Computed values

| Crystal | Case | Theory | Remark | Lowest segregation energy relative to the same kind of site in bulk Al3Sc (negative if bound) [eV] |
|---|---|---|---|---|
| Mn on the Sc site at the Σ5 (210)[001] symmetric tilt grain boundary of L1_2 Al3Sc | boundary loaded with 0.89 solute atoms per nm² | r²SCAN | not checked against measurements | -0.33 |